Crystal; System; Method; Remark; Harmonic wavenumber [cm-1]
Q³ α-cristobalite SiO₂(101) surface (4.9 SiOH nm⁻²); "band of the O-C stretch of CH bonded to two C and O (mixed with the rock of CH3 bonded to C; the higher in wavenumber of 2 such; one mode per cell) at the reacting site after the step O-SiMe3* + [AlMe2(OiPr)]2 → O-Al2Me3(OiPr)2* + SiMe4 (earlier: SiMe3(NMe2) binds at O-H and loses NMe2 as HNMe2), 1.6 nm² supercell"; r2SCAN+rVV10; "such values missed their lab check in r2SCAN+rVV10; the product may have lower forms"; 1015